First-principles data

1. substitutional F at a top-layer Al site of the Al/Ru-terminated RuAl(110) surface, optimized geometry has F off its nominal site: rev-vdW-DF2 (remark: this method missed its lab check on pure metals) formation energy of substitutional F on the Al site relative to HF(g) − 1/2 H₂(g) and Al(s) 2.09 eV, E_segr from a like site at 4.2 Å depth to this site (negative if exothermic) -3.57 eV
2. the gas-phase dissociation PdH(acac) → PdH + acac, acac: acetylacetonato: B2GP-PLYP-D3(BJ)//ωB97X-D3(BJ) (remark: not checked against measurements) bond dissociation energy (BDE) at 0 K 2.71 eV
3. Ti-substituted Pca2₁ Hf₀.₅Zr₀.₅O₂, 6.25% of cation sites, uniform cation-plane-crossing switching path through Pbcm (oxygen crosses), (111) film, ε_biax = -1%, one quasirandom Hf₁₅Zr₁₅Ti₂O₆₄ cell: r²SCAN+rVV10 (remark: not checked against measurements) transition-state energy for polarization switching, relative to the initial polar state 128.5 meV per formula unit, relative energy of the reversed state (initial state = 0, dopants not redistributed) -0.9 meV per formula unit, half the switched polarization along c 66.9 μC/cm2, spontaneous polarization along the film normal 39.5 μC/cm2
4. a-SiC:H with 42 at.% H (modeled as Si₄₀C₄₄H₆₀), reaction Si-H + HF → Si-F + H2 of one molecule with one Si-H bond, one site selected as typical, initial bond length 1.48 Å, attacked Si linked to 1 H and 3 C, leaving-group H to 1 Si: r²SCAN on r²SCAN+rVV10 geometries (remark: the same calculation in r2SCAN+rVV10 missed its lab check on reaction energies; the glass is a bond-switching model) reaction energy (relative to the gas-phase molecule and pristine glass, by-product in the gas phase, negative if exothermic) -1.26 eV